DFT results

Tc2Si in I4/mmm, No. 139
functional: DFT (r2SCAN)
density ρ: 9.41 g/cm^3
ΔE vs. competing phases: -47 meV per atom
E_coh: 6.16 eV atom⁻¹
total density of states (TDOS) at EF: 0.46 per eV per atom

PtBa2B10 in Pbam, No. 55
functional: DFT (r2SCAN)
density ρ: 6.28 g/cm^3
ΔE vs. competing phases: 108 meV per atom
E_coh: 5.92 eV atom⁻¹

Zn2SnSiAs4 in I-4
functional: the RPA on the bulk modulus (on r²SCAN's orbitals)
bulk modulus K calculated within the RPA: 73.1 GPa

CaS in F-43m
functional: hybrid DFT (HSE06)
formation enthalpy: -2.0 eV atom⁻¹
experiment: CaS (Fm-3m): formation enthalpy -113.8 kcal/mol, or -2.467 eV/atom (298 K)

RhLaGe2 in Cmcm, No. 63
functional: DFT (r2SCAN)
density ρ: 7.76 g/cm^3
ΔE vs. competing phases: -13 meV per atom
E_coh: 5.21 eV atom⁻¹
total density of states (TDOS) at EF: 0.44 per eV per atom

AlSI in Pca2_1, No. 29, (010) surface plane
functional: DFT (r2SCAN)
IP: 6.7 eV

FeW2B2 in Immm, No. 71
functional: DFT (r2SCAN)
volume per atom: 10 Å³ per atom

Y3Ni3Ga8 in Immm
functional: DFT (r2SCAN)
formation enthalpy: -0.6 eV atom⁻¹